{"formula": "Au₃Ag₂Cu₂In₂", "sg": "P3m1", "xc": "revPBE", "calculated band gap [eV]": 0.0}
{"formula": "WRu", "sg": "P4/mmm", "case": "on the lattice of NbRu", "xc": "PW91", "calculated band gap [eV]": 0.0, "experiment": "unstrained WRu (phase not stated): band gap = 0 eV (a metal, no gap)"}
{"formula": "In₂Ga₃AlAs₆", "sg": "Cm", "case": "+0.5% biaxial strain in the (001) plane", "xc": "GGA-PBEsol", "remark": "doubtful: the gap is so narrow that the bands may be crossed or inverted", "calculated band gap [eV]": 0.1}
{"formula": "ordered In₀.₂Ga₀.₈P₀.₂Sb₀.₈", "sg": "R3m", "xc": "GGA-PBEsol", "calculated band gap [eV]": 0.0}
{"formula": "Nb2AsP", "sg": "Imm2", "case": "+1.5% uniaxial strain along [001], other dimensions held", "xc": "r²SCAN", "calculated band gap [eV]": 0.0}
{"formula": "GaCI", "sg": "P-3m1", "xc": "rev-vdW-DF2", "calculated band gap [eV]": 0.0}
{"formula": "SrAl₂ZrO₆", "sg": "P4/mmm", "xc": "PBE0@PBE", "calculated band gap [eV]": 4.3}
{"formula": "ordered Mg₀.₅Zn₀.₅O", "sg": "Pmn2₁", "xc": "HSE", "calculated band gap [eV]": 3.3, "experiment": "Mg0.5Zn0.5O (alloy): band gap = 4.5 eV (film, metastable solid solution)"}
{"formula": "K₂BiNbO₆", "sg": "Fm-3m", "case": "on the lattice of K2TaNbO6", "xc": "HSE06@PBE", "calculated band gap [eV]": 3.0}
{"formula": "ordered Ge₀.₃Si₀.₇", "sg": "Imm2", "xc": "GGA-PBEsol", "calculated band gap [eV]": 0.3, "experiment": "Ge0.3Si0.7 (alloy, amorphous): optical gap = 1.5 eV (film, hydrogenated amorphous alloy)"}
{"formula": "AlW₆", "sg": "Fmmm", "xc": "GGA-PBEsol", "calculated band gap [eV]": 0.0}
{"formula": "OsP₂", "sg": "Pnnm", "case": "on the lattice of OsAs2", "xc": "GW (G₀W₀@LDA)", "calculated band gap [eV]": 0.5, "experiment": "unstrained OsP2 (Pnnm): optical gap = 1.2 eV (ceramic, 298 K, diffuse reflectance)"}
{"formula": "ordered GaTe₀.₂₅Se₀.₅S₀.₂₅", "sg": "P3m1", "case": "-3.6% biaxial strain in the (0001) plane, other dimensions held", "xc": "HSE06@PBE", "calculated band gap [eV]": 0.8}
{"formula": "GeSb₂Se₂Te₂", "case": "2D sheet, +1.5% uniaxial strain along a shortest lattice vector", "xc": "HSE", "remark": "doubtful: the step to a band edge, which was taken from another method's bands, may not hold here", "calculated band gap [eV]": 0.8}
{"formula": "Mg3SeTe2", "sg": "P-6m2", "xc": "GW (G₀W₀@PBE)", "calculated band gap [eV]": 1.3}
{"formula": "Ba4Zr3SnO12", "sg": "P4/mmm", "case": "-1% biaxial strain in the (001) plane", "xc": "r²SCAN", "calculated band gap [eV]": 3.5}